| Formula | Symmetry | Case | Method | Remark | Result |
|---|---|---|---|---|---|
| ScTiGe4 | Amm2 | (010) surface, 3.7 Å film | HSE06 hybrid DFT | doubtful: it includes the strain energy of another functional's geometry | surface energy 1.4 J/m^2 |
| Be2Se3Zn | Cc | Sb-on-Se substitution (Sb_{Se}) (site 1 of 3), site fraction 1/18 | r2SCAN meta-GGA | - | cell parameter a 6.585 Å; b-axis length 11.41 Å; unit-cell parameter c 6.505 Å; mean dopant–neighbour distance over the 4 closest atoms 2.475 Å; volume change per atom 1.593 % |
| Hf11N16Ti | Pm | - | GGA-PBEsol | doubtful: the cell and its end members may not have kept one structure | energy relative to the composition-weighted average of Hf3N4 and Ti3N4 in their Pnma forms 3.760 meV per atom |
| Mn2V2O7 (manganese(II) pyrovanadate) | P-1 | neutral vanadium vacancy defect (Va_{V}), calculated in a cell of 66 atoms | GGA-PBEsol | - | total spin magnetic moment of the cell 55 Bohr magnetons; largest atomic spin magnetic moment 3.939 Bohr magnetons |
| As5LaSbY5 | P1 | - | PET-OMAD-S (machine-learned potential) | - | aggregate shear-wave velocity V_S 2.543 km s⁻¹; elastic Debye temperature θ_D 286.9 K |
| MnCl4 | C2/c | neutral Mn vacancy, 30-atom cell, Mn-rich | vdW-DF-C09 | doubtful: it includes the strain energy of another functional's geometry | defect formation energy 5.6 eV |
| Al2Co4ScZr | P4/mmm | - | HSE06 hybrid DFT | doubtful: the reference from which the result counts may be unsound | energy relative to the composition-weighted average of ZrCo2Al and ScCo2Al in their Pm-3m forms -70.34 meV per atom |
| Co5Ga6Ni | - | (010) film, slab thickness ca. 12 Å, Miller indices {110} referred to the underlying cubic lattice | mBEEF | - | electronic density of states near the Fermi level (within about 0.2 eV) 0.462 states/eV per atom; near-E_F spin polarization -8.75 %; largest atomic spin magnetic moment 1.359 Bohr magnetons |